Simulation summary

| formula | symmetry | theory | remark | enthalpy of mixing ΔH_mix from the I41/a end members AgReO₄ and AuReO₄ [meV per atom] |
|---|---|---|---|---|
| AgAuRe₂O₈ | No. 82 | MACE-MPA-0 (machine-learned potential) | doubtful: the cell and its end members may not have kept one structure | -1.994 |